Computed values

| crystal | case | functional | remark | contrib. of named motion to band [%] |
|---|---|---|---|---|
| bare Mo(110) | band of the rock of CH3 bonded to Mo and Si (mixed with the rock of CH3 bonded to Si; the highest in wavenumber of 3 such; one mode per cell) at the reacting site before the step Cl* + SiMe3* → SiMe3Cl (earlier: SiMe3Cl dissociates at its bond to Cl), 1.1 nm² cell | r²SCAN+rVV10 | - | 62 |
| otherwise H-covered Si(111) | band of the Si-Si stretch of SiH3 bonded to Si (mixed with the Si-Si stretch of SiH2 bonded to two Si; motion of the slab's own bonds; one mode per cell) at the reacting site after the step Si2H6(g) → Si2H5* + H* (at two neighbouring top atoms (bare Si and bare Si)), 1.2 nm² cell | r²SCAN+rVV10 | the product may have lower forms; less sure, as it couples to atoms that were held | 52 |
| SiO2(101) (α-cristobalite, 4.9 single silanols/nm²) | band of the bend of OH bonded to Hf and Si (mixed with the Si-O stretch of OH bonded to Si; one mode per cell) at the reacting site before the step O-Hf(OMe)3* + H2S → O-Hf(OMe)2(SH)* + MeOH (earlier: Hf(OMe)4 monomer binds at O-H and loses OMe as MeOH), in-plane cell area of 1.6 nm² | r²SCAN+rVV10 | - | 51 |
| AlN(10-10) slab with a single H adsorbed on every top-layer N and a single NH2 on every top-layer Al | band of the rock of CH3 bonded to Si (mixed with the antisymmetric Si-C stretch of CH3 bonded to Si; the 3rd highest in wavenumber of 3 such; one mode per cell) at the reacting site after the step N-H* + SiMe3(NMe2) → N-SiMe3* + HNMe2, in-plane cell area of 0.9 nm² | r²SCAN+rVV10 | the product may have lower forms | 67 |